At the PBE+D3(BJ) level, ZnGeN2 (P-6m2) shows a mean density of states in a window of roughly ±0.2 eV centred on EF of 0.387 states/eV per atom and an avg. Fermi velocity vF of 3.182 10⁵ m/s.